compound & symmetry & theory & result \\
\hline
RhPt2Zn & Cmmm & r²SCAN & mean atomic volume 14.4 Å³/atom \\
CaAgP & F-43m & HSE06 & computed band-gap energy 1.36 eV \\
TiPtSi & F-43m & r²SCAN & shear modulus of elasticity 77.6 GPa; Young's modulus E 203 GPa; Poisson's ratio (μ) 0.31; ρ$_{calc}$ 8.91 g cm⁻³; bulk modulus −V(∂P/∂V) 180 GPa; A^U 0.50 \\
CoIr$_2$Al$_3$ & P4/mmm & r²SCAN & computed band-gap energy 0.00 eV \\